DFT results

Formula & Symmetry & System & Functional & Result \\
\hline
InSbTe3 & - & ultrathin sheet, under an in-plane biaxial strain of -1.5% & GGA-PBEsol & energy difference ΔE with respect to the unstrained lattice 3.786 meV/atom; avg. in-plane σ_2D (tension > 0) -1.202 N/m \\
NaFeN & No. 186 & +0.5% (10-10) biaxial strain & GGA-PBE & energy difference ΔE with respect to the unstrained lattice 0.302 meV/atom; avg. in-plane stress (+ = tension) 0.792 GPa \\